First-principles data

- GePbSi14 (space group P-42m, no. 111): PET-OMAD-S (machine-learned potential) cell volume per atom 21.1 Å3/atom
- S3SeV2, nanosheet: GGA-PBEsol formation enthalpy -0.88 eV per atom
- O2P2Se (space group I4/mmm, no. 139): MACE-MPA-0 (machine-learned potential) (remark: without LO-TO splitting) top zone-centre optical mode 400 cm⁻¹
- InLiSe2 (space group P-4m2, no. 115): DFT-LDA cell volume per atom 24.9 Å3/atom
- In3GaSe4 (space group Cm), +2.4% uniaxial strain along [010]: PBE+D3(BJ) longest Se–neighbour distance in the first coordination sphere 2.679 Å, strain averaged over the two transverse directions -0.673 %
- AgAuGa4 (space group Pmn21, no. 31), +1.6% (010) biaxial strain: GGA-PBEsol average DOS within approximately ±0.4 eV of the Fermi level 0.330 states/eV per atom, E_strained − E_unstrained 3.466 meV/atom, avg. in-plane stress (+ = tension) 1.876 GPa
- AsB4N3 (space group Pmm2, no. 25), +1% (100) biaxial strain: GGA-PBEsol unit-cell parameter a 2.727 Å, lattice parameter b 5.689 Å, c-axis length 3.933 Å, D_calc 4.358 g/cc, average nearest-neighbour interatomic distance 1.656 Å, shortest B nearest-neighbour distance 1.576 Å
- B2NP (space group P3m1, no. 156): GGA-PBEsol average DOS within approximately ±0.4 eV of the Fermi level 0.035 states/eV per atom
- S3Se5W4 (space group P3m1, no. 156): HSE06@PBE calculated energy band gap 1.14 eV
- AlInO3 (space group P63/mmc, no. 194), in the ScInO3 lattice: DFT-LDA (remark: without LO-TO splitting) top zone-centre optical mode 613 cm⁻¹
- C15 HfZn2: r2SCAN meta-GGA average DOS within approximately ±0.2 eV of the Fermi level 1.087 states/eV per atom, Hill-averaged shear modulus GH 67.50 GPa, polycrystalline Young's modulus (Hill) 171.1 GPa, c11 211.0 GPa, c12 78.38 GPa, c44 68.30 GPa
- Cd2LaN4Ta (space group I-4m2, no. 119), under 6 GPa: PET-OMat-S (machine-learned potential) cell volume per atom 13.9 Å3/atom
- B6Fe2MnNi3 (space group Amm2, no. 38): SevenNet-0 (machine-learned potential) formation enthalpy -0.31 eV per atom
- La2CrO6 (space group I-42m), -1.5% biaxial strain in the (001) plane, other dimensions held: PET-OMat-S (machine-learned potential) E_strained − E_unstrained 4.944 meV/atom, avg. in-plane stress (+ = tension) -3.389 GPa
- CsGeI3 (space group Pm-3m, no. 221), in the CsSnI3 lattice: PET-OMAD-S (machine-learned potential) Hill-averaged shear modulus GH 6.33 GPa, polycrystalline Young's modulus (Hill) 15.22 GPa, c11 22.73 GPa, c12 1.45 GPa, c44 4.41 GPa
- LiCd5O3F5 (space group R3m), +1% biaxial strain in the (0001) plane: GGA-PBEsol ε⊥ (normal to the (0001) plane) -1.103 %
- GaGe2SbTe5 (space group P3m1, no. 156), under 2 GPa: rev-vdW-DF2 average DOS within approximately ±0.2 eV of the Fermi level 0.289 states/eV per atom
- CaF2-type NiSi2: r2SCAN meta-GGA Fermi-level density of states 0.268 states/eV per atom
- Al4AsP2Sb (space group Pmm2, no. 25): r2SCAN meta-GGA conduction-band effective mass 0.28 m0
- LaNi2Zn (space group P63/mmc, no. 194), +3% (10-10) biaxial strain: GGA-PBE c-axis length 16.98 Å, D_calc 7.759 g/cc, average nearest-neighbour interatomic distance 2.670 Å, shortest Ni nearest-neighbour distance 2.542 Å, longest Ni–neighbour distance in the first coordination sphere 2.734 Å, ε⊥ (normal to the (10-10) plane) -2.564 %
- S5Sb4Se (space group P21/m, no. 11): vdW-DF-cx reciprocal of the direction-averaged inverse hole effective mass 1.071 m0
- wurtzite AlN: MACE-MPA-0 (machine-learned potential) Hill-averaged shear modulus GH 107.5 GPa, polycrystalline Young's modulus (Hill) 267.7 GPa, c11 360.7 GPa, c12 133.0 GPa, c13 90.20 GPa, c33 262.4 GPa [lab value: shear modulus 137 GPa (ceramic, 298 K, hot-pressed), Young's modulus 340 GPa, C11 410 GPa, C12 148.4 GPa (wurtzite), C13 99 GPa (wurtzite, 298 K), C33 389 GPa (wurtzite, 298 K)]
- CaO3 (space group Pmm2, no. 25): GGA-PBEsol average DOS within approximately ±0.2 eV of the Fermi level 0.272 states/eV per atom, avg. Fermi velocity vF 5.667 10⁵ m/s
- NbO4V (space group I-4m2, no. 119), -2.25% uniaxial strain parallel to [001]: r2SCAN meta-GGA average DOS within approximately ±0.2 eV of the Fermi level 0.283 states/eV per atom, spin polarisation of the electronic states near the Fermi level 84.66 %, largest single-site spin moment (m_max) 1.795 Bohr magnetons
- O6Sn2TiZr (space group P4mm, no. 99), under 2 GPa: HSE06 hybrid DFT (remark: doubtful: the step to a band edge, which was taken from another method's bands, may not hold here) calculated energy band gap 2.78 eV
- half-Heusler FeSbTa: GGA-PBEsol conduction-band effective mass 0.34 m0
- InNaO2 (space group R-3m, no. 166), +2% uniaxial strain parallel to [11-20]: MACE-MPA-0 (machine-learned potential) E_strained − E_unstrained 2.545 meV/atom, uniaxial stress (+ tensile, − compressive) 3.099 GPa
- Mn2NbRu4Ta (space group R-3m, no. 166), -3% (0001) biaxial strain: GGA-PBE calculated energy band gap 0.00 eV
- Ge2SbAsSe5 (space group P3m1): GLLB-SC calculated energy band gap 0.42 eV
- AlAs4In3 (space group Pmm2, no. 25): GGA-PBE D_calc 4.983 g/cc, average nearest-neighbour interatomic distance 2.581 Å, unit-cell parameter a 4.287 Å, lattice parameter b 8.596 Å, c-axis length 6.069 Å, mean bond length between the As site and its 4 nearest neighbours 2.630 Å
- Hf3N8Si3 (space group Pm, no. 6): GLLB-SC conduction-band effective mass 0.68 m0
- 2H-AgAlO2, +3% (0001) biaxial strain: GGA-PBE calculated energy band gap 1.62 eV [lab value: unstrained AgAlO2 (orthorhombic β, Pna21): band gap 2.95 eV]